When a Cl atom (in Cl3Hf; bonded to Hf; accepting an H bond from O; one of 2 alike) of reacted HfCl4 (split into Cl3Hf (on In and O) and Cl (on In)) on hydroxylated bixbyite In2O3(111) substrate with 3.4 × 10¹⁴ bridging OH groups/cm² (coverage 0.56 per nm²) is calculated with r²SCAN on r²SCAN+rVV10 geometries (remark: other products may be lower), the Bader atomic charge q(Cl) in the electronic ground state is -0.66 e, the QTAIM charge of Cl in the presence of the core hole, including the hole's charge is 0.06 e, the adsorbate Bader electron gain in the core-hole state (overstates charge transfer) is 0.25 and the range (max − min) of Cl 2p3/2 shifts over like atoms in the initial-state approximation is 0.08 eV. We ran r²SCAN on r²SCAN+rVV10 geometries on a Cl atom (bonded to Al) of intact adsorbed AlCl3 on bare m-HfO2(-111) surface (coverage 0.76 per nm²) and found that its Bader atomic charge q(Cl) in the electronic ground state is -0.81 e, its QTAIM charge of Cl in the presence of the core hole, including the hole's charge is 0.04 e and its adsorbate Bader electron gain in the core-hole state (overstates charge transfer) is 0.11. We ran r²SCAN on r²SCAN+rVV10 geometries on a Cl atom (bonded to Ga) of intact adsorbed GaCl3 on uncovered (111) face of rhodium (coverage 1.01 per nm²) (remark: at best metastable, as a reacted form is lower) and found that its Bader atomic charge q(Cl) in the electronic ground state is -0.56 e. We ran r²SCAN on r²SCAN+rVV10 geometries on a Cl atom (in C2H6ClSi; bonded to Si, and to Ti of the surface) of reacted SiMe2Cl2 (split into C2H6ClSi (on Si and Ti) and Cl (on Ti)) on clean C54 TiSi2(001) surface (coverage 0.64 per nm²) (remark: the thin slab distorts; the surface is metastable, as it has a lower form; other products may be lower) and found that its Bader atomic charge q(Cl) in the electronic ground state is -0.77 e, its QTAIM charge of Cl in the presence of the core hole, including the hole's charge is -0.10 e and its adsorbate Bader electron gain in the core-hole state (overstates charge transfer) is 0.56. We ran r²SCAN on r²SCAN+rVV10 geometries on a Cl atom (bonded to B, and to Zr of the surface; one of 2 alike) of intact adsorbed BCl3 on bare m-ZrO2(-111) surface (coverage 0.75 per nm²) and found that its Bader atomic charge q(Cl) in the electronic ground state is -0.68 e, its QTAIM charge of Cl in the presence of the core hole, including the hole's charge is 0.02 e, its adsorbate Bader electron gain in the core-hole state (overstates charge transfer) is 0.20 and its range (max − min) of Cl 2p3/2 shifts over like atoms in the initial-state approximation is 0.16 eV. We ran r²SCAN on r²SCAN+rVV10 geometries on a Cl atom (bonded to Ti of the surface) of reacted SiHCl3 (split into Cl2HSi (on O and Ti) and Cl (on Ti)) on clean anatase TiO2(101) (coverage 0.86 per nm²) (remark: other products may be lower) and found that its Bader atomic charge q(Cl) in the electronic ground state is -0.57 e, its QTAIM charge of Cl in the presence of the core hole, including the hole's charge is 0.07 e and its adsorbate Bader electron gain in the core-hole state (overstates charge transfer) is 0.32. We ran r²SCAN on r²SCAN+rVV10 geometries on a Cl atom (bonded to 3 Ta of the surface) of reacted SiMe3Cl (split into C3H9Si (on Ta) and Cl (on Ta)) on uncovered (110) face of tantalum (coverage 0.81 per nm²) (remark: other products may be lower) and found that its Bader atomic charge q(Cl) in the electronic ground state is -0.75 e, its QTAIM charge of Cl in the presence of the core hole, including the hole's charge is -0.18 e and its adsorbate Bader electron gain in the core-hole state (overstates charge transfer) is 0.47. When a Cl atom (in Cl2Sb; bonded to Sb; one of 2 alike) of the adsorbed product of the step O-H* + SbCl3 → O-SbCl2* + HCl on OH-terminated α-cristobalite SiO2(101) bearing 4.9 single Si–OH groups per square nanometer (coverage 0.61 per nm²) is calculated with r²SCAN on r²SCAN+rVV10 geometries (remark: the product may have lower forms), the Bader atomic charge q(Cl) in the electronic ground state is -0.57 e and the range (max − min) of Cl 2p3/2 shifts over like atoms in the initial-state approximation is 0.12 eV. When a Cl atom (bonded to W, and to Ir of the surface; Cl-W 2.58 Å, Cl-surface Ir 2.40 Å) of intact adsorbed WOCl4 on Ir(111)-(2×2) with 0.25 ML of O in fcc sites (coverage 0.98 per nm²) is calculated with r²SCAN on r²SCAN+rVV10 geometries (remark: partly dissociated, with a bond stretched by over 18%; at best metastable, as a reacted form is lower; a bond of the surface opens), the Bader atomic charge q(Cl) in the electronic ground state is -0.45 e, the QTAIM charge of Cl in the presence of the core hole, including the hole's charge is 0.02 e and the adsorbate Bader electron gain in the core-hole state (overstates charge transfer) is 0.60. We ran r²SCAN on r²SCAN+rVV10 geometries on a Cl atom (bonded to 2 Zn of the surface) of reacted TaCl5 (split into Cl4Ta (on F, O and Zn) and Cl (on Zn)) on fluorinated wurtzite ZnO(10-10) slab, 11.9 F per nm² (coverage 0.75 per nm²) (remark: the surface is metastable, as it has a lower form; other products may be lower) and found that its Bader atomic charge q(Cl) in the electronic ground state is -0.59 e, its QTAIM charge of Cl in the presence of the core hole, including the hole's charge is 0.07 e and its adsorbate Bader electron gain in the core-hole state (overstates charge transfer) is 0.28. We ran r²SCAN on r²SCAN+rVV10 geometries on a Cl atom (bonded to Si; Cl-Si 2.13 Å) of intact adsorbed SiCl4 on Si(100)(2×1) with 0.5 ML NH2 and 0.5 ML H paired on each dimer, with NH2 confined to one side of the row (coverage 0.85 per nm²) and found that its Bader atomic charge q(Cl) in the electronic ground state is -0.74 e, its QTAIM charge of Cl in the presence of the core hole, including the hole's charge is 0.02 e and its adsorbate Bader electron gain in the core-hole state (overstates charge transfer) is 0.12. When interstitial Cl in IrSi (Pnma) (another low site, Cl next to 2 Si and 3 Ir, host Si displaced off the lattice sites, 0.74 Å from the nearest ideal Si site) is calculated with r2SCAN, the Cl Bader charge is -0.62 e and the V_Bader(Cl) is 14.6 Å^3. We ran r²SCAN on r²SCAN+rVV10 geometries on a Cl atom (bonded to Ta; Cl-Ta 2.24 Å) of intact adsorbed TaCl5 on β-Si3N4(0001):F,NH (6.0 and 6.0 nm⁻²) (coverage 0.67 per nm²) and found that its Bader atomic charge q(Cl) in the electronic ground state is -0.45 e, its QTAIM charge of Cl in the presence of the core hole, including the hole's charge is 0.15 e and its adsorbate Bader electron gain in the core-hole state (overstates charge transfer) is 0.09.